Computed values

formula & symmetry & system & method & remark & result \\
\hline
InGaZnO$_{4}$ in the amorphous phase & - & O atom (neighbours Ga at 1.87 Å (which has 4 O), Zn at 1.90 Å (3 O), Zn at 1.99 Å (4 O), In at 2.36 Å (5 O); 2.94 Å from the defect) at an O vacancy (charge +2; the missing O was bonded to 1 Ga and 2 Zn; nearest metals Zn at 2.6 Å, Zn at 2.8 Å, Zn at 2.9 Å, Ga at 2.9 Å and Ga at 3.5 Å), 1 eV broadening, energy scale calibrated to ZnO's measured peak & LAK with a full core hole on r2SCAN geometries & such values missed their lab check; a learned potential made the glass & onset of the O K-edge absorption (where the cross-section reaches 0.25 Mb) 532.29 eV; centroid of the O K-edge absorption (over 528 to 548 eV) 538.56 eV; peak energy of the O K-edge absorption (1st of 3 peaks) 534.0 eV; peak energy of the O K-edge absorption (2nd of 3 peaks) 539.2 eV; peak energy of the O K-edge absorption (3rd of 3 peaks) 541.3 eV \\
aluminum nitride (AlN) & - & Ga interstitial, in the lowest form on its migration path & PBEsol & a rival form or path lies close; not checked against measurements & relaxation volume (charge +1, Fermi level at the valence band top) 17.5 Å³; relaxation volume (charge +1, Fermi level at the conduction band bottom) 24.1 Å³ \\
a-InZnO (In:Zn = 1:5) & - & O atom (bonded to 1 In and 3 Zn; 2.90 Å from the defect) at an O vacancy holding one H (charge -1; as H on metal; the missing O was bonded to 4 Zn; nearest metals Zn at 1.8 Å, Zn at 1.9 Å, Zn at 2.1 Å, Zn at 2.7 Å and Zn at 3.1 Å) & r2SCAN & such values missed their lab check; a learned potential made the glass; it may ionize in a larger cell; metals trap two of the electrons, and in HSE06 such forms are almost never as stable as charge +1 & quadrupole coupling C_Q of ¹⁷O 2.67 MHz; field-gradient asymmetry η 0.80 \\
amorphous HfO$_{2}$ with 6.7 OH/nm² & - & reaction Hf(NMe2)4 → HfC8H24N4(H)* (in which the surface's O-H bond parts, with what it took from the surface in brackets; Hf(NMe2)4 = tetrakis(dimethylamido)hafnium) at a full inhibitor layer of trimethoxy(phenyl)silane (bound by SiPh(OMe)3 + H* → SiC8H11O2* + CH4O; 2.5 per nm²), less one molecule per cell,, 1.19 nm² cell & rev-vdW-DF2//r2SCAN+rVV10 & not checked against measurements; one patch of a glass that a learned potential made; the reference layer relaxed to a lower form & transition-state energy (relative to the separated reactants) -0.31 eV; activation barrier (from the adsorbed state) 0.51 eV; shift of the transition-state energy by the inhibitor (inhibited less uninhibited surface, each at its best site) 1.57 eV \\
ordered Hf$_{0.5}$Zr$_{0.5}$O$_{2}$ & Pc & C–H defect pair (C$_\text{O}$–H$_\text{i}$), polar orthorhombic phase, Hf and Zr in alternate (001) planes, charge 0, spin 1/2, on the O site with 2 Hf and 1 Zr at a mean 2.11 Å, about C1 symmetry, nucleus: Zr with 6 O at 2.05 to 2.29 Å and 1 C at 2.30 Å, 2.3 Å from the atom with the most spin & PBEsol on HSE06 geometries & this charge is never the stable one; the isotropic part lacks core polarization & axial ⁹¹Zr hyperfine coupling b (A∥ = a + 2b) -9.10 MHz \\
unsupported (100) slab of rutile SnO$_{2}$ (space group P42/mnm) containing 6 cation layers & - & 2×1 cell, with 2 HF taken up on each face per 30 Å² cell & r2SCAN on r2SCAN+rVV10 geometries & not checked against measurements & surface energy (mean of both faces, relative to the crystal and free HF at 0 K) -0.61 J/m²; energy relative to the bulk rutile (P42/mnm) phase and free HF at 0 K -192.5 meV per cation; energy change from the bare film (per HF taken up, negative if favorable) -1.955 eV \\
loss of H⁻ from LaH$_{2}$(NH$_{2}$) on gas-phase electron attachment to leave neutral LaH(NH$_{2}$) & - & - & B2GP-PLYP-D3(BJ)//ωB97X-D3(BJ) & not checked against measurements & thermochemical threshold energy at 0 K 2.31 eV \\
surface reaction RuO$_{4}$_ads → RuO$_{3}$_ads + O_ads on Ru(0001) with 5.9 × 10¹⁴ cm⁻² of preadsorbed O & - & 1.02 nm² cell & r2SCAN+rVV10//rev-vdW-DF2 & the same calculation in rev-vdW-DF2 missed its lab check on clean surfaces' barriers; a bond is so stretched that an adsorbate may be little more than its pieces; an adsorbed state may be short-lived; a ligand has nearly left the adsorbed molecule; no saddle was found on the path & energy of the proposed path's top above the adsorbed reactant 0.01 eV \\
β-Si3N4(0001) with 6.0 NH2 and 6.0 NH per nm² & - & band of the N-H stretch of weakly hydrogen-bonded NH bonded to two Si (one mode per cell) at the reacting site before the step N-MoF5* + N2H4 → N-MoF4(NHNH2)* + HF (earlier: MoF6 binds at N-H and loses F as HF; one surface proton had also moved), 1.5 nm² cell & rev-vdW-DF2 & such values missed their lab check in r2SCAN+rVV10 & harmonic wavenumber 3223 cm-1 \\
zinc-blende CdTe & F-43m & As on Te's site next to interstitial H, charge 0, C3v symmetry, local vibrational mode: the 2nd highest of 3, a bend or wag of H across its bond to As, 2-fold degenerate & r2SCAN & - & isotope shift of the harmonic wavenumber (D in place of the defect's H) -118.7 cm-1; harmonic H/D wavenumber ratio (D in place of the defect's H) 1.387 \\
indium phosphide (InP) & F$\bar{4}$3m & CTB on (111), a rotation twin, under 2% tensile biaxial strain in the plane, repeated every 34 Å & HSE06 on r2SCAN geometries & not checked against measurements; a shift away from the gap comes only from the repetition & computed band gap narrowing -0.017 eV; valence band edge relative to the perfect crystal's -0.005 eV; conduction band edge relative to the perfect crystal's 0.011 eV \\
the gas-phase ion-pair formation e⁻ + SbOF3 → SbOF2⁺ + F⁻ + e⁻ & - & - & ωB97M-V//ωB97X-D3(BJ) & not checked against measurements; unsure, as CCSD(T) disagrees; a ground state's spin is unsure & thermochemical threshold energy at 0 K 11.33 eV \\
a 3-atom Ru cluster on bare Ge(100), with buckled dimers (p(2×2)) & - & lowest form found, including any reaction with the surface & r2SCAN+rVV10 & may include a change of the surface itself; an atom lies within the surface; it reacts with the surface, and a lower structure may well be missing & shortest Ru-Ru distance within the cluster 3.10 Å; shortest distance to a surface Ge atom 2.33 Å; net Bader charge on the cluster -1.15 e; net Hirshfeld spin moment on the cluster 0.0 μB; adhesion energy against the free cluster frozen in this shape (positive if bound) 15.51 eV \\
diamond cubic Si & Fd-3m & Pt on Si's site, neutral, 1e20 defects/cm³ & r2SCAN + T-matrix and Boltzmann transport & this method missed its lab check; rough, as its electronic state depends on the k-points; rough, as an atom is too loosely held to be harmonic & mean phonon-defect scattering rate from the mass change alone (1 THz) 1.3 ns⁻¹; mean phonon-defect scattering rate from the mass change alone (1.5 THz) 12 ns⁻¹; mean phonon-defect scattering rate from the mass change alone (2 THz) 140 ns⁻¹; mean phonon-defect scattering rate from the mass change alone (3 THz) 160 ns⁻¹; mean phonon-defect scattering rate from the mass change alone (4 THz) 77 ns⁻¹; mean phonon-defect scattering rate from the mass change alone (6 THz) 74 ns⁻¹ \\
La-doped wurtzite Al$_{0.75}$Sc$_{0.25}$N with La on 8.33% of cation sites & - & (0001) film at -1% biaxial strain, one quasi-random Al32Sc12La4N48 cell, single domain & LDA & not checked against measurements & elastic constant C11 273 GPa; elastic constant C12 154 GPa; elastic constant C13 124 GPa; elastic constant C33 236 GPa; elastic constant C44 74 GPa \\
bare TiN(100) & - & reaction MoCl5 → MoCl4* + Cl* (dissociative adsorption), 1.16 nm² cell & r2SCAN+rVV10 & this method missed its lab check on barriers; its electronic state is in doubt & activation barrier (from the adsorbed state) 0.94 eV; transition-state energy (relative to the separated reactants) -5.63 eV; reverse barrier 1.16 eV \\